Calculated properties

TASK run on As-on-Al substitution close to the Al2O3/In0.5Ga0.5As(001) interface, In0.5Ga0.5As cation-terminated, 1.5 Å into the amorphous Al2O3 from interface 1, the upper cation-terminated (001) face of In0.5Ga0.5As against Al2O3, at a site bonded to 4 O (remark: one site in one model; shallow levels aren't counted) finished: charge state stable throughout the band gap of In0.5Ga0.5As = 0.00 e